DFT results

r2SCAN+rVV10 run on NiRu6Ta5 (space group Immm), neutral Ni_Ru defect (next to 1 Ni, 5 Ru and 7 Ta), 24-atom cell finished: density of states N(E) averaged over approximately EF ± 0.4 eV = 0.592 states/eV per atom
hybrid DFT (HSE06) run on wolframite-type NbScO4, Re_Nb defect, 1 in 4 finished: unit-cell parameter a = 4.790 Å, lattice constant b = 5.652 Å, c-axis length = 5.117 Å, doped-site bond distance d_avg, averaged over the 6 nearest neighbours = 1.966 Å, per-atom volume change ΔV/V0 = -0.167 %
r2SCAN+D3(BJ)-ATM run on AlRuLa2O6(11-20) surface (space group R-3), 5.5 Å film finished: EA = 3.4 eV
DFT (PBEsol) run on MoNb7(100) surface (space group I4/mmm), 6.9 Å film (remark: doubtful) finished: density of states N(E) averaged over approximately EF ± 0.2 eV = 1.273 states/eV per atom